{"compound": "Ag3NbS4", "space_group": "P-43m", "system": "Ho on Ag's site", "method": "r2SCAN+rVV10 with HSE06 band edges", "zero phonon line (electron capture at charge +1) [eV]": 1.47, "relaxation energy (electron capture at charge +1) [eV]": 0.09, "emission peak if radiative (electron capture at charge +1) [eV]": 1.38, "emission width at 300 K (electron capture at charge +1) [eV]": 0.16}
{"compound": "2H-MoS2", "space_group": "P63/mmc, hexagonal", "system": "vacancy–Nb defect pair (Vac(S)–Nb(Mo))", "method": "hybrid DFT (HSE06)", "binding energy (positive if they attract) (Fermi level at the valence band's top) [eV]": 0.10, "binding energy (positive if they attract) (Fermi level at mid-gap) [eV]": 0.08, "binding energy (positive if they attract) (Fermi level at the conduction band's bottom) [eV]": -0.48, "binding energy (positive if they attract) (between neutral defects) [eV]": 0.10}
{"compound": "CuAl2AsSe2", "space_group": "I-4m2", "system": "(100) surface, ending in CuAl2AsSe2 over CuAl2AsSe2", "method": "DFT (r2SCAN)", "outer atoms move out from slab middle (Cu) [Å]": -0.66, "outer atoms move out from slab middle (Al) [Å]": -0.59, "outer atoms move out from slab middle (As) [Å]": 0.25}
{"compound": "chalcopyrite CdSiAs2", "space_group": "I-42d", "system": "(001) surface, ending in half a plane of As over CdSi", "method": "DFT (r2SCAN)", "surface energy [J/m2]": 0.9}
{"compound": "C15 CaNi2", "space_group": "Fd-3m, cubic", "system": "(110)-oriented surface, terminated by a half layer of Ni, with CaNi beneath", "method": "DFT (r2SCAN)", "work function [eV]": 3.5}
{"compound": "Ti4ON3", "space_group": "Pm-3m, cubic", "system": "(210)-oriented surface, terminated by TiN (out of Ti2ON), with Ti2N2 beneath", "method": "DFT (r2SCAN)", "work function [eV]": 2.9}
{"compound": "LiYSiO4", "space_group": "P21/c", "system": "(011) surface, ending in Li over O, from the bulk band edges", "method": "DFT (r2SCAN)", "ionization energy [eV]": 6.0}
{"compound": "CuAlBr4", "space_group": "P-42c, tetragonal", "system": "vacant Br site (Vac(Br)), atomic chemical potentials pinned by the products of host decomposition", "method": "r2SCAN+rVV10 with HSE06 band edges", "remark": "further charges may be stable", "formation energy with Fermi level at valence band top (charge +1) [eV]": 0.63, "formation energy with Fermi level at valence band top (charge 0) [eV]": 2.54, "formation energy with Fermi level at valence band top (charge -1) [eV]": 4.36}
{"compound": "KPO2NH", "space_group": "R-3, rhombohedral", "system": "(10-11)-oriented surface, O-terminated, with KO beneath, from the bulk band edges", "method": "DFT (r2SCAN)", "ionization energy [eV]": 6.8}
{"compound": "KInTe2", "space_group": "I4/mcm, tetragonal", "system": "(100)-oriented surface, Te-terminated, with KIn beneath, from the bulk band edges", "method": "r2SCAN+rVV10", "electron affinity [eV]": 4.3}
{"compound": "delafossite AgRhO2", "system": "O-site C (C(O))", "method": "r2SCAN with HSE06 band edges", "remark": "further charges may be stable", "emission width at 300 K (hole capture at charge -1) [eV]": 0.24}
{"compound": "sinoite (Si2N2O)", "system": "oxygen divacancy (Vac(O)–Vac(O))", "method": "hybrid DFT (HSE06)", "remark": "v_O–v_O(+4) may not be converged", "net spin moment (charge +4) [μB]": 0}